First-principles data

When Cs2BrClF12 in R-3 is calculated with AM05 (remark: doubtful: it includes the strain energy of another functional's geometry), the energy of mixing from CsClF6 and CsBrF6 in the R-3 structure is 0.119 meV/atom.